Task: estimate the r2SCAN+rVV10 result for the reaction MoCl5 → MoCl4* + Cl* at a full inhibitor layer of 3-hexyne (bound by hexyne → C6H9* + ½ H2; 3.4 per nm²) on clean (0001) facet of Co (surface cell area 1.47 nm²) (remark: not checked against measurements; from a constrained structure, not a true saddle; the adsorbed precursor is ionized, so this holds only at about one per cell).
Answer: activation barrier (from the adsorbed state) 0.32 eV

Task: estimate the B2GP-PLYP-D3(BJ)//ωB97X-D3(BJ) result for the gas-phase DEA reaction GeF2(OH) + e⁻ → GeF(OH)⁻ + F (remark: not checked against measurements).
Answer: thermochemical threshold energy at 0 K 2.58 eV

Q: What does r2SCAN meta-GGA give for scandium on a copper site at a coherent twin boundary (CTB) on (111) in Cu in #225 (remark: this method missed its lab check)?
A: The change in the fault energy per 1% of sites (estimated for a dilute random solution) is -0.7 mJ/m².

Q: What does HSE06 hybrid DFT give for Gd-substituted m-phase ZrO2 (P21/c) with a Gd cation fraction of 18.8% and a compensating O-vacancy fraction of 4.69% (0 GPa, Zr26Gd6O61 quasirandom supercell, single configuration) (remark: not checked against measurements)?
A: The mean optical permittivity is 4.32.

Task: estimate the HSE06 hybrid DFT result for one extra H2O molecule (intact or dissociated into two OH groups) in a-InGaZnO4 (cooling rate 270 K/ps) (at a site beside a void where it rests at charge 0 as two hydroxyls, with O bonded to Ga at 1.97 Å, In at 2.31 Å, In at 2.33 Å, and O bonded to Ga at 1.94 Å, In at 2.22 Å) (remark: a learned potential made the glass; not checked against measurements, and a related check on crystals missed; one site in one model).
Answer: energy as two hydroxyls less that as the whole molecule -0.46 eV

Task: estimate the scalar-relativistic MP2 result for an isolated pair of neutral Mg and Ti atoms (lowest electronic state found, relative to the separate atoms) (remark: not checked against measurements).
Answer: interaction energy (0.15 Å apart) 9353.2 eV, interaction energy (0.2 Å apart) 5352.2 eV, interaction energy (0.25 Å apart) 3358.6 eV, interaction energy (0.3 Å apart) 2279.0 eV, interaction energy (0.35 Å apart) 1625.1 eV and interaction energy (0.4 Å apart) 1141.5 eV

Task: estimate the rev-vdW-DF2 result for the splitting of SiHCH3* into CH3* and SiH* on the CoSi2(111) surface with silicon as the outermost layer.
Answer: C-Si distance in the transition state (breaking bond) 2.30 Å, magnitude of the transition state's imaginary frequency (rigid slab) 249 cm-1, net Bader charge on the adsorbate in the transition state -0.14 e and zero-point correction to the forward barrier -0.05 eV

Task: estimate the DFT-LDA result for Pca2_1 ZrO2:(Gd,Si) with 12.5% Gd and 6.25% Si on the cation sublattice and 3.12% charge-compensating V_O on the O sublattice (stress-free, one Zr26Gd4Si2O62 SQS, monodomain, 1 = long axis, 3 = polarization direction with fluorite as the nonpolar reference) (remark: not checked against measurements; the polar phase is strongly distorted).
Answer: piezoelectric constant e31 0.77 C/m², piezoelectric constant e32 -0.42 C/m², piezoelectric constant e15 0.21 C/m² and piezoelectric constant e24 0.74 C/m²

Q: What does r2SCAN meta-GGA give for an O atom (bonded to 4 In; to 3 In without the defect; 3.81 Å from the defect) at an O vacancy (charge +2; the missing O was bonded to 4 In; nearest metals In at 2.0 Å, In at 2.1 Å, In at 2.3 Å, In at 2.6 Å and In at 3.4 Å) in non-crystalline In-Zn oxide of metal composition In:Zn = 2:1 (remark: such values missed their lab check; a learned potential made the glass)?
A: The quadrupole coupling C_Q of ¹⁷O is 1.39 MHz and the field-gradient asymmetry η is 0.60.

Q: What does RPBE//rev-vdW-DF2 give for the reaction cyclo[C(CC)CCHCHCH]* → CCHCHCHCCC* on Al/Ni-terminated NiAl(110)?
A: The activation barrier from the adsorbed reactant is 1.40 eV.

Q: What does r2SCAN+rVV10 give for SrTiO3 with the perovskite structure ((111) film clamped to the lattice of BaSnO3, space group Cc, pseudocubic axes a ≤ b ≤ c) (remark: not checked against measurements; the cell is polar, so this may be a frozen ferroelectric's response; omits the quantum motion that keeps real SrTiO3 non-polar)?
A: The ionic polarization from formal charges is 38.2 μC/cm².

Q: What does ωB97M-V//r2SCAN+rVV10 give for ZrCp(NMe2)3 adsorbed on 4H-SiC(0001), with one OH on each top Si atom (coverage 1.02 per nm², intact) (remark: not checked against measurements; an idealized termination)?
A: The adsorption energy (negative if bound) is -0.94 eV.